{"compound": "Mg₂SSe", "space_group": "P4̄m2, #115", "system": "under biaxial strain of -2% in the (001) plane", "method": "PBE", "direction-averaged in-plane stress σ_ip (positive for tension) [GPa]": -1.069}
{"compound": "stannite-type CoCu₂SiS₄", "system": "under biaxial strain of -0.8% in the (001) plane", "method": "PBEsol", "remark": "doubtful", "direction-averaged in-plane stress σ_ip (positive for tension) [GPa]": -0.955}
{"compound": "AlGaCu₂O₄", "space_group": "C2/m, #12", "system": "under biaxial strain of -0.5% in the (001) plane", "method": "PBE", "remark": "doubtful", "direction-averaged in-plane stress σ_ip (positive for tension) [GPa]": -1.810}
{"compound": "Ge₂Sb₂SeTe₄", "space_group": "Cm, #8", "system": "under biaxial strain of -3% in the (010) plane", "method": "PBEsol", "direction-averaged in-plane stress σ_ip (positive for tension) [GPa]": -3.348}
{"compound": "In₂Ca₃As₄", "space_group": "Pnnm, #58", "system": "under biaxial strain of -3% in the (010) plane", "method": "PBEsol", "direction-averaged in-plane stress σ_ip (positive for tension) [GPa]": -3.564}
{"compound": "rhombohedral perovskite RbGeI₃", "system": "biaxially strained by +3% in the (101̄0) plane, cell otherwise fixed", "method": "vdW-DF-cx", "direction-averaged in-plane stress σ_ip (positive for tension) [GPa]": 0.833}
{"compound": "4H-SiC", "space_group": "P6₃mc, #186", "system": "biaxially strained by -1.5% in the (101̄0) plane, cell otherwise fixed", "method": "PBEsol", "direction-averaged in-plane stress σ_ip (positive for tension) [GPa]": -9.243}
{"compound": "MoWO₆", "space_group": "P4/n, #85", "system": "biaxially strained by +2.4% in the (001) plane, cell otherwise fixed", "method": "PBEsol", "direction-averaged in-plane stress σ_ip (positive for tension) [GPa]": 2.767}